Calculated properties

| Formula | Case | Method | Remark | Result |
|---|---|---|---|---|
| the gas-phase abstraction Ir(EtCp)(cod) + H → Ir(cyclo[C(CH2CH2)CHCHCHCH])(cod) + H2 | cod: 1,5-cyclooctadiene | transition-state theory with Eckart tunneling on PW6B95-D3(BJ)//ωB97X-D3(BJ) | not checked against measurements | decadic logarithm of the reaction rate constant in cm³ per molecule per second at 100 °C in the high-pressure limit -15.0; decadic logarithm of the reaction rate constant in cm³ per molecule per second at 200 °C in the high-pressure limit -14.2; decadic logarithm of the reaction rate constant in cm³ per molecule per second at 300 °C in the high-pressure limit -13.6; decadic logarithm of the reaction rate constant in cm³ per molecule per second at 400 °C in the high-pressure limit -13.2 |
| a free-standing (001) film of 6 cation layers cut from antipolar orthorhombic (Pbca) HfO2 | indexed on a 10.0 × 5.2 × 5.0 Å cell, with 2 × (O replaced by NH) on each face per 52 Å² cell | r²SCAN+rVV10 | not checked against measurements | average bond length of 3-fold coordinated surface O 2.10 Å; average Bader charge of surface O_3c -1.30 e; average bond length of 4-fold coordinated surface O 2.16 Å; average Bader charge of surface O_4c -1.33 e |
| bare C54-TiSi2(001) | N atom (bonded to 2 C and Hf) of intact adsorbed HfCp(NMe2)3, coverage 0.64 per nm² | r²SCAN on r²SCAN+rVV10 geometries | the thin slab distorts; the surface is metastable, as it has a lower form; partly dissociated, with a bond stretched by over 18%; the hole is probably overscreened in this small cell; a charge-transfer final state, so the main line may lie higher | net Bader charge of the core-ionized nitrogen atom, core-hole charge included -1.18 e; increase in the adsorbate's Bader electron population with the core hole (an overestimate of the charge transfer) 0.68 |
| Al-doped rutile TiO2 with 2 Al replacing Ti and 1 O vacancy per 16 formula units | lowest arrangement found, (110) film strained 50% of the way to the lattice of RuO2, space group Cm | DFT (PBEsol) | not checked against measurements; the rutile cell can't hold a distortion that may lower it; for one orientation of the dopants | elastic strain energy relative to the stress-free state 22.5 meV per formula unit; average in-plane stress σ_avg (> 0 for tension) 3.0 GPa; in-plane strain imposed via the basal lattice parameter (positive = tensile) -1.24 %; in-plane misfit strain from the c lattice constant (tensile positive) 2.74 % |